orthorhombic BaLaCuTe2Se (Cmcm, no. 63)
functional: HSE06+SOC
intrinsic thermopower at 600 K with a scattering rate proportional to the density of states: -618 uV/K
intrinsic thermopower at 900 K with a scattering rate proportional to the density of states: -494 uV/K

beta-CuAlCl4
functional: r2SCAN+rVV10
phonon free energy Fph(50 K): 36 meV/atom
phonon free energy Fph(100 K): 31 meV/atom
phonon free energy Fph(200 K): 9 meV/atom
phonon free energy Fph(298 K): -22 meV/atom
phonon free energy Fph(600 K): -160 meV/atom
phonon free energy Fph(1000 K): -401 meV/atom

orthorhombic MgZn2O3 (Imm2, no. 44), 600 K
functional: r²SCAN
wavenumber below which modes carry 50% of the heat in a polycrystal with 100 nm grains: 95 cm⁻¹
wavenumber below which modes carry 90% of the heat in a polycrystal with 100 nm grains: 218 cm⁻¹

tetragonal LiBiPd2O4 (P4/nmm, no. 129)
functional: r²SCAN
shortest Li–O distance: 1.94 Å
shortest Pd–O distance: 2.02 Å
shortest Bi–O distance: 2.23 Å